Calculated properties

- LiCeIBr4 (space group No. 12): r2SCAN+rVV10 ΔHf -1.60 eV per atom
- Mg14NbSn (space group Amm2): r²SCAN ΔHf 0.03 eV per atom
- Ni2RhSe4 (space group No. 74): r²SCAN ΔHf -0.43 eV per atom
- EuSbBS4 (space group Pnma): r²SCAN ΔHf -1.01 eV per atom